crystal	space group	system	functional	remark	result
ClLaTe	P4/nmm	electrons	r2SCAN with spin–orbit coupling	The undoped crystal's own electrons and holes change the coefficient by 10 μV/K or more up to 10¹⁸ per cm³ at 900 K, and the second set's often at heavier doping and lower temperature too. Those values hang on the gap, and on giving electrons and holes the same relaxation time. r2SCAN usually makes a gap too narrow. HSE06 gives these bands a gap of 0.89 eV	absolute Seebeck coefficient S(T = 600 K) at doping level N = 1e+18 cm⁻³ -484 μV K⁻¹; absolute Seebeck coefficient S(T = 600 K) at doping level N = 1e+19 cm⁻³ -291 μV K⁻¹; absolute Seebeck coefficient S(T = 600 K) at doping level N = 1e+20 cm⁻³ -118 μV K⁻¹
indium tin oxide In₂Sn₂O₇	Fd-3m	holes	r2SCAN with spin–orbit coupling	The undoped crystal's own electrons and holes change the coefficient by 10 μV/K or more up to 10¹⁸ per cm³ at 900 K, and the second set's often at heavier doping and lower temperature too. Those values hang on the gap, and on giving electrons and holes the same relaxation time. r2SCAN usually makes a gap too narrow. HSE06 gives these bands a gap of 1.96 eV	absolute Seebeck coefficient S(T = 600 K) at doping level N = 1e+18 cm⁻³ 753 μV K⁻¹; absolute Seebeck coefficient S(T = 600 K) at doping level N = 1e+19 cm⁻³ 555 μV K⁻¹; absolute Seebeck coefficient S(T = 600 K) at doping level N = 1e+20 cm⁻³ 358 μV K⁻¹; absolute Seebeck coefficient S(T = 600 K) at doping level N = 1e+21 cm⁻³ 170 μV K⁻¹
indium vanadate-I	-	electrons	HSE06 with spin–orbit coupling	-	absolute Seebeck coefficient S(T = 600 K) at doping level N = 1e+18 cm⁻³ -726 μV K⁻¹; absolute Seebeck coefficient S(T = 600 K) at doping level N = 1e+19 cm⁻³ -527 μV K⁻¹; absolute Seebeck coefficient S(T = 600 K) at doping level N = 1e+20 cm⁻³ -329 μV K⁻¹; absolute Seebeck coefficient S(T = 600 K) at doping level N = 1e+21 cm⁻³ -130 μV K⁻¹
langasite-type Ba₃O₁₄P₂TeZn₃	-	holes	r2SCAN with spin–orbit coupling	-	absolute Seebeck coefficient S(T = 600 K) at doping level N = 1e+18 cm⁻³ 756 μV K⁻¹; absolute Seebeck coefficient S(T = 600 K) at doping level N = 1e+19 cm⁻³ 557 μV K⁻¹; absolute Seebeck coefficient S(T = 600 K) at doping level N = 1e+20 cm⁻³ 359 μV K⁻¹; absolute Seebeck coefficient S(T = 600 K) at doping level N = 1e+21 cm⁻³ 162 μV K⁻¹
silver gold fluoride AgAuF₆	R-3	electrons	r2SCAN with spin–orbit coupling	The undoped crystal's own electrons and holes change the coefficient by 10 μV/K or more up to 10¹⁸ per cm³ at 600 K and up to 10¹⁹ at 900 K, and the second set's often at heavier doping and lower temperature too. Those values, of which some even have their sign reversed, hang on the gap, and on giving electrons and holes the same relaxation time. r2SCAN usually makes a gap too narrow. HSE06 gives these bands a gap of 1.39 eV	absolute Seebeck coefficient S(T = 600 K) at doping level N = 1e+18 cm⁻³ -559 μV K⁻¹; absolute Seebeck coefficient S(T = 600 K) at doping level N = 1e+19 cm⁻³ -558 μV K⁻¹; absolute Seebeck coefficient S(T = 600 K) at doping level N = 1e+20 cm⁻³ -363 μV K⁻¹; absolute Seebeck coefficient S(T = 600 K) at doping level N = 1e+21 cm⁻³ -172 μV K⁻¹
silver indium sulfide AgIn₅S₈	F-43m	electrons	HSE06 with spin–orbit coupling	-	absolute Seebeck coefficient S(T = 600 K) at doping level N = 1e+18 cm⁻³ -328 μV K⁻¹; absolute Seebeck coefficient S(T = 600 K) at doping level N = 1e+19 cm⁻³ -149 μV K⁻¹; absolute Seebeck coefficient S(T = 600 K) at doping level N = 1e+20 cm⁻³ -45 μV K⁻¹
calcium hafnium sulfide Ca₆HfS₈	Fm-3m	electrons	r2SCAN with spin–orbit coupling	-	absolute Seebeck coefficient S(T = 600 K) at doping level N = 1e+18 cm⁻³ -626 μV K⁻¹; absolute Seebeck coefficient S(T = 600 K) at doping level N = 1e+19 cm⁻³ -429 μV K⁻¹; absolute Seebeck coefficient S(T = 600 K) at doping level N = 1e+20 cm⁻³ -239 μV K⁻¹; absolute Seebeck coefficient S(T = 600 K) at doping level N = 1e+21 cm⁻³ -89 μV K⁻¹
KHgAs	P63/mmc	electrons	r2SCAN with spin–orbit coupling	The undoped crystal's own electrons and holes change the coefficient by 10 μV/K or more up to 10¹⁹ per cm³ at 300 K, up to 10¹⁹ at 600 K and up to 10²⁰ at 900 K, and the second set's often at heavier doping and lower temperature too. Those values hang on the gap, and on giving electrons and holes the same relaxation time. r2SCAN usually makes a gap too narrow. HSE06 gives these bands a gap of 0.18 eV	absolute Seebeck coefficient S(T = 600 K) at doping level N = 1e+18 cm⁻³ -81 μV K⁻¹; absolute Seebeck coefficient S(T = 600 K) at doping level N = 1e+19 cm⁻³ -95 μV K⁻¹; absolute Seebeck coefficient S(T = 600 K) at doping level N = 1e+20 cm⁻³ -91 μV K⁻¹
strontium magnesium tungsten nitride Sr₂MgWN₄	Pmmn	holes	r2SCAN with spin–orbit coupling	-	absolute Seebeck coefficient S(T = 600 K) at doping level N = 1e+18 cm⁻³ 791 μV K⁻¹; absolute Seebeck coefficient S(T = 600 K) at doping level N = 1e+19 cm⁻³ 592 μV K⁻¹; absolute Seebeck coefficient S(T = 600 K) at doping level N = 1e+20 cm⁻³ 395 μV K⁻¹; absolute Seebeck coefficient S(T = 600 K) at doping level N = 1e+21 cm⁻³ 204 μV K⁻¹
HP2-silicon disulfide	-	electrons	r2SCAN with spin–orbit coupling	-	absolute Seebeck coefficient S(T = 600 K) at doping level N = 1e+18 cm⁻³ -615 μV K⁻¹; absolute Seebeck coefficient S(T = 600 K) at doping level N = 1e+19 cm⁻³ -416 μV K⁻¹; absolute Seebeck coefficient S(T = 600 K) at doping level N = 1e+20 cm⁻³ -221 μV K⁻¹; absolute Seebeck coefficient S(T = 600 K) at doping level N = 1e+21 cm⁻³ -59 μV K⁻¹
Ge3Sb2O9	P63/m	holes	r2SCAN with spin–orbit coupling	-	absolute Seebeck coefficient S(T = 600 K) at doping level N = 1e+18 cm⁻³ 650 μV K⁻¹; absolute Seebeck coefficient S(T = 600 K) at doping level N = 1e+19 cm⁻³ 452 μV K⁻¹; absolute Seebeck coefficient S(T = 600 K) at doping level N = 1e+20 cm⁻³ 259 μV K⁻¹; absolute Seebeck coefficient S(T = 600 K) at doping level N = 1e+21 cm⁻³ 95 μV K⁻¹
gallium aluminum telluride Ga₂AlTe₃	C2/m	holes	r2SCAN with spin–orbit coupling	-	absolute Seebeck coefficient S(T = 600 K) at doping level N = 1e+18 cm⁻³ 584 μV K⁻¹; absolute Seebeck coefficient S(T = 600 K) at doping level N = 1e+19 cm⁻³ 386 μV K⁻¹; absolute Seebeck coefficient S(T = 600 K) at doping level N = 1e+20 cm⁻³ 195 μV K⁻¹; absolute Seebeck coefficient S(T = 600 K) at doping level N = 1e+21 cm⁻³ 57 μV K⁻¹
strontium bismuth oxide Sr₂Bi₂O₅	P2₁/m	electrons	r2SCAN with spin–orbit coupling	-	absolute Seebeck coefficient S(T = 600 K) at doping level N = 1e+18 cm⁻³ -680 μV K⁻¹; absolute Seebeck coefficient S(T = 600 K) at doping level N = 1e+19 cm⁻³ -482 μV K⁻¹; absolute Seebeck coefficient S(T = 600 K) at doping level N = 1e+20 cm⁻³ -286 μV K⁻¹; absolute Seebeck coefficient S(T = 600 K) at doping level N = 1e+21 cm⁻³ -104 μV K⁻¹
SiO₂ (silica)	P6₃22	electrons	r2SCAN with spin–orbit coupling	-	absolute Seebeck coefficient S(T = 600 K) at doping level N = 1e+18 cm⁻³ -511 μV K⁻¹; absolute Seebeck coefficient S(T = 600 K) at doping level N = 1e+19 cm⁻³ -315 μV K⁻¹; absolute Seebeck coefficient S(T = 600 K) at doping level N = 1e+20 cm⁻³ -137 μV K⁻¹
Tm₂Si₂O₇ (thulium disilicate)	C2/m	holes	HSE06 hybrid DFT	-	absolute Seebeck coefficient S(T = 600 K) at doping level N = 1e+18 cm⁻³ 793 μV K⁻¹; absolute Seebeck coefficient S(T = 600 K) at doping level N = 1e+19 cm⁻³ 595 μV K⁻¹; absolute Seebeck coefficient S(T = 600 K) at doping level N = 1e+20 cm⁻³ 398 μV K⁻¹; absolute Seebeck coefficient S(T = 600 K) at doping level N = 1e+21 cm⁻³ 210 μV K⁻¹
hexagonal LaCl3	P63/m	holes	r2SCAN with spin–orbit coupling	-	absolute Seebeck coefficient S(T = 600 K) at doping level N = 1e+18 cm⁻³ 787 μV K⁻¹; absolute Seebeck coefficient S(T = 600 K) at doping level N = 1e+19 cm⁻³ 589 μV K⁻¹; absolute Seebeck coefficient S(T = 600 K) at doping level N = 1e+20 cm⁻³ 391 μV K⁻¹; absolute Seebeck coefficient S(T = 600 K) at doping level N = 1e+21 cm⁻³ 198 μV K⁻¹
CdHgOSe	Pca2₁	electrons	HSE06 with spin–orbit coupling	-	absolute Seebeck coefficient S(T = 600 K) at doping level N = 1e+18 cm⁻³ -121 μV K⁻¹; absolute Seebeck coefficient S(T = 600 K) at doping level N = 1e+19 cm⁻³ -90 μV K⁻¹
As₂BaGe₂	P4₂mc	holes	HSE06 with spin–orbit coupling	-	absolute Seebeck coefficient S(T = 600 K) at doping level N = 1e+18 cm⁻³ 418 μV K⁻¹; absolute Seebeck coefficient S(T = 600 K) at doping level N = 1e+19 cm⁻³ 229 μV K⁻¹; absolute Seebeck coefficient S(T = 600 K) at doping level N = 1e+20 cm⁻³ 85 μV K⁻¹
MgAl₂H₈ (magnesium aluminum hydride)	P-3m1	electrons	r2SCAN with spin–orbit coupling	-	absolute Seebeck coefficient S(T = 600 K) at doping level N = 1e+18 cm⁻³ -636 μV K⁻¹; absolute Seebeck coefficient S(T = 600 K) at doping level N = 1e+19 cm⁻³ -438 μV K⁻¹; absolute Seebeck coefficient S(T = 600 K) at doping level N = 1e+20 cm⁻³ -243 μV K⁻¹; absolute Seebeck coefficient S(T = 600 K) at doping level N = 1e+21 cm⁻³ -84 μV K⁻¹
zirconium platinum aluminum antimonide Zr₂Pt₂AlSb	I-42d	electrons	r2SCAN with spin–orbit coupling	The undoped crystal's own electrons and holes change the coefficient by 10 μV/K or more up to 10¹⁸ per cm³ at 900 K, and the second set's often at heavier doping and lower temperature too. Those values hang on the gap, and on giving electrons and holes the same relaxation time. HSE06 gives these bands a gap of 1.33 eV	absolute Seebeck coefficient S(T = 600 K) at doping level N = 1e+18 cm⁻³ -687 μV K⁻¹; absolute Seebeck coefficient S(T = 600 K) at doping level N = 1e+19 cm⁻³ -489 μV K⁻¹; absolute Seebeck coefficient S(T = 600 K) at doping level N = 1e+20 cm⁻³ -295 μV K⁻¹; absolute Seebeck coefficient S(T = 600 K) at doping level N = 1e+21 cm⁻³ -122 μV K⁻¹
dolomite-type B₂BaO₆Sn	-	electrons	r2SCAN with spin–orbit coupling	-	absolute Seebeck coefficient S(T = 600 K) at doping level N = 1e+18 cm⁻³ -550 μV K⁻¹; absolute Seebeck coefficient S(T = 600 K) at doping level N = 1e+19 cm⁻³ -353 μV K⁻¹; absolute Seebeck coefficient S(T = 600 K) at doping level N = 1e+20 cm⁻³ -173 μV K⁻¹; absolute Seebeck coefficient S(T = 600 K) at doping level N = 1e+21 cm⁻³ -58 μV K⁻¹
As₃FO₁₂Sr₅ apatite	-	holes	r2SCAN with spin–orbit coupling	The holes are so heavy that they may hop rather than move in bands, which the calculation assumes	absolute Seebeck coefficient S(T = 600 K) at doping level N = 1e+18 cm⁻³ 814 μV K⁻¹; absolute Seebeck coefficient S(T = 600 K) at doping level N = 1e+19 cm⁻³ 616 μV K⁻¹; absolute Seebeck coefficient S(T = 600 K) at doping level N = 1e+20 cm⁻³ 418 μV K⁻¹; absolute Seebeck coefficient S(T = 600 K) at doping level N = 1e+21 cm⁻³ 222 μV K⁻¹
Bi₃O₇Sb	P-1	electrons	r2SCAN with spin–orbit coupling	-	absolute Seebeck coefficient S(T = 600 K) at doping level N = 1e+18 cm⁻³ -650 μV K⁻¹; absolute Seebeck coefficient S(T = 600 K) at doping level N = 1e+19 cm⁻³ -452 μV K⁻¹; absolute Seebeck coefficient S(T = 600 K) at doping level N = 1e+20 cm⁻³ -258 μV K⁻¹; absolute Seebeck coefficient S(T = 600 K) at doping level N = 1e+21 cm⁻³ -89 μV K⁻¹
ordered In₀.₅Ga₀.₅S	I4/mcm	electrons	r2SCAN with spin–orbit coupling	The undoped crystal's own electrons and holes change the coefficient by 10 μV/K or more up to 10¹⁹ per cm³ at 300 K, up to 10²⁰ at 600 K and up to 10²⁰ at 900 K, and the second set's often at heavier doping and lower temperature too. Those values hang on the overlap, and on giving electrons and holes the same relaxation time. r2SCAN can close a real gap. HSE06 gives these bands no gap	absolute Seebeck coefficient S(T = 600 K) at doping level N = 1e+18 cm⁻³ 0 μV K⁻¹; absolute Seebeck coefficient S(T = 600 K) at doping level N = 1e+19 cm⁻³ -8 μV K⁻¹; absolute Seebeck coefficient S(T = 600 K) at doping level N = 1e+20 cm⁻³ -52 μV K⁻¹